Computed values

Within rev-vdW-DF2, α-PbSnF4 [P4/nmm] is found to have a ΔE relative to the C2221 (form 1) polymorph of -16.96 meV atom⁻¹. Within PBE+D3(BJ), ordered FeS₀.₇₅Te₀.₂₅ [P4mm, no. 99] (+2% isotropic strain within the (001) plane) (remark: doubtful) is found to have a V/N of 16.9 Å3/atom. ordered InSe₀.₅S₀.₅ [R3m, no. 160] (under uniaxial strain of -1.5% in the [0001] direction) was studied in PBE+D3(BJ), where its V/N equals 27.5 Å3/atom. Within SevenNet-0 (machine-learned potential), LaCd [Pm-3m] (on the lattice of LaZn) is found to have a Hill shear modulus of 8.12 GPa, a VRH Young's modulus of 23.48 GPa, a c11 of 72.26 GPa, a c12 of 71.30 GPa, a c44 of 24.82 GPa and a ν_VRH of 0.445. Within PBEsol, Ge5Si [P-3m1] is found to have a V/N of 22.3 Å3/atom. Within rev-vdW-DF2, GeZrO₃ [I4/m, no. 87] (at 1.5 GPa) (remark: doubtful) is found to have a directional harmonic mean hole mass ⟨1/m_h*⟩⁻¹ of 1.845 m_e. Within r2SCAN, MgAl₂CGe [P3m1, no. 156] is found to have a theoretical band gap of 0.00 eV. In [Im-3m] was studied in optB88-vdW, where its electronic density of states near the Fermi level (within about 0.2 eV) equals 0.507 states/eV per atom, its average Fermi velocity equals 13.34 10⁵ m/s, its c11 equals 32.43 GPa, its c12 equals 32.32 GPa and its c44 equals 7.92 GPa. Within PBE, Er₃CoSi₃ [C2/m, no. 12] is found to have a V/N of 19.1 Å3/atom. Within PET-MAD-S 1.6 (machine-learned potential), HfZr₂N₃ [I4/mmm, no. 139] (remark: without LO-TO splitting) is found to have a maximum zone-center phonon frequency (no LO-TO splitting) of 491 cm⁻¹. Cs2HgO2 [I4/mmm] (+2% biaxial strain in the (001) plane) was studied in PBEsol, where its E(ε) − E(0) equals 2.226 meV atom⁻¹ and its average in-plane stress (σ_xx + σ_yy)/2 (tensile > 0) equals 0.600 GPa. Within rVV10, Pt₃SSe₅ [P3m1, no. 156] (+2% equibiaxial strain in (0001), other strain components zero) is found to have an electronic density of states near the Fermi level (within about 0.2 eV) of 0.220 states/eV per atom. NaAuCl₂ [P4/mmm, no. 123] was studied in SevenNet-0 (machine-learned potential), where its enthalpy of formation equals -0.94 eV per atom. ordered Mg₀.₅Hg₀.₅Se₀.₇₅Te₀.₂₅ [Pm, no. 6] was studied in PBEsol, where its mean Mg-site bond distance (CN = 4) equals 2.631 Å. Within PET-OMat-S (machine-learned potential), BiRuFe₂O₆ [R3, no. 146] (remark: not the ground state; without LO-TO splitting) is found to have a maximum zone-center phonon frequency (no LO-TO splitting) of 518 cm⁻¹. Within HSE03, ordered Mg₀.₈Hg₀.₂O [Immm, no. 71] is found to have a theoretical minimum direct band gap of 2.905 eV.